compound  space group  method  result  experiment
Al2HfO5  P2/m  r2SCAN meta-GGA  density 4.87 g/cm³; energy above competing phases 127 meV/atom; cohesive energy 6.84 eV/atom  -
V7Pt  Pm-3  r2SCAN meta-GGA  resistivity at 300 K of a square wire 8 nm wide in r2SCAN 66.4 μΩ cm  -
LaIrS6  R-3  HSE06 hybrid DFT  calculated least direct gap 1.91 eV  -
LaYB4C4  P4/m  r2SCAN meta-GGA  calculated band gap 0.00 eV  -
BaCaGe  P6_3/mmc  GGA-PBE  density 4.07 g/cm³; energy above competing phases 108 meV/atom; cohesive energy 3.00 eV/atom; states at Fermi level 0.07 per eV per atom  -
CuInSiTe4  I-4  r2SCAN+rVV10  net magnetic moment 0.00 μB/atom  -
A15 V3Co  -  r2SCAN meta-GGA  volume 12.3 Å³/atom  -
YBO3 (yttrium borate)  R-3c  r2SCAN meta-GGA  density 4.13 g/cm³; energy above competing phases 32 meV/atom; cohesive energy 7.11 eV/atom  -
Ba4SiB9N9F12  P3  r2SCAN meta-GGA  density 3.78 g/cm³; energy above competing phases 85 meV/atom; cohesive energy 6.07 eV/atom  -
LiPbInSe3  Cmcm  HSE06 hybrid DFT  calculated least direct gap 2.01 eV  -
Nb3Ga2  P4/mbm  r2SCAN+rVV10  net magnetic moment 0.00 μB/atom  -
ReO3-type tungsten trioxide  -  r2SCAN meta-GGA  density 7.04 g/cm³; energy above competing phases 45 meV/atom; cohesive energy 6.39 eV/atom  WO3 (P21/c): density = 7.16 g/cm³, cohesive energy = 2439.8 kJ/mol (enthalpy of atomisation at 298.15 K)